Calculated properties

We ran r2SCAN meta-GGA on orthorhombic Mg$_4$Ag$_5$ [Immm, #71] and found that its CIE 1976 lightness is 86, its colour parameter a* is 5, its b* is -3 and its C*$_{ab}$ is 6.

We ran r2SCAN meta-GGA on NiPt2 [Immm] and found that its CIE 1976 lightness is 87, its colour parameter a* is 0.00, its b* is 5 and its C*$_{ab}$ is 5.